Within HSE06 hybrid DFT, a neutral missing sulfur atom (site 1 of 2) in trigonal Mo$_3$NbS$_2$Se$_6$ in P3m1, no. 156 (36-atom simulation cell, with respect to the elemental phases) (remark: doubtful: it includes the strain energy of another functional's geometry) is found to have a formation energy of 3.3 eV.
A neutral missing cobalt atom in trigonal Zn$_3$Co$_2$Hf$_3$ in P31m, no. 157 (24-atom simulation cell, with respect to the elemental phases) was studied in HSE06 hybrid DFT (remark: doubtful: it includes the strain energy of another functional's geometry), where its formation energy equals 0.2 eV.
Within PET-OMat-S (machine-learned potential), a neutral missing gallium atom in monoclinic Ga$_2$V$_2$Nb in C2/m, no. 12 (30-atom simulation cell, with respect to the elemental phases) is found to have a formation energy of 2.6 eV.
Within r2SCAN meta-GGA, neutral interstitial hydrogen in trigonal Al$_3$In$_2$PdY$_3$ in P31m, no. 157 (27-atom simulation cell, with respect to the elemental phases) is found to have a formation energy of 0.0 eV.
Neutral interstitial copper in rhombohedral Zn$_2$CdBeS$_4$ in R3m, no. 160 (32-atom simulation cell, with respect to the elemental phases) was studied in optPBE-vdW (remark: doubtful: it includes the strain energy of another functional's geometry), where its formation energy equals 2.7 eV.
A neutral Sc-on-Pd antisite (next to 4 Ga, 3 Mg and 1 Sc) in MgScPd4Ga2 in R-3m (32-atom cell, from the pure elements) was studied in rev-vdW-DF2 (remark: doubtful: it includes the strain energy of another functional's geometry), where its formation energy equals 1.0 eV.
A neutral missing nickel atom (next to 2 Co, 8 Cu and 2 Ni) in tetragonal Cu$_4$Ni$_3$Co in P$\bar{4}$m2, no. 115 (32-atom simulation cell, with respect to the elemental phases) was studied in DFT (PBEsol), where its formation energy equals 1.5 eV.
Within DFT-LDA, a neutral tin-on-iridium antisite defect (site 2 of 3) in tetragonal SnGa$_3$Ir$_4$Ca$_2$ in P$\bar{4}$m2, no. 115 (30-atom simulation cell, with respect to the elemental phases) (remark: doubtful: it includes the strain energy of another functional's geometry) is found to have a formation energy of 0.8 eV.